{"compound": "MoTeO6", "space_group": "R-3", "method": "r2SCAN", "average longitudinal optical (LO) phonon energy [meV]": 79}
{"compound": "Sr2YAlS5", "space_group": "Cmc21", "method": "r2SCAN", "average longitudinal optical (LO) phonon energy [meV]": 33}
{"compound": "CaBiO2Cl", "space_group": "P21/m", "method": "r2SCAN", "average longitudinal optical (LO) phonon energy [meV]": 43}
{"compound": "tetradymite (Bi2Te2S)", "space_group": "R-3m", "method": "r²SCAN+rVV10 and r²SCAN", "average longitudinal optical (LO) phonon energy [meV]": 21}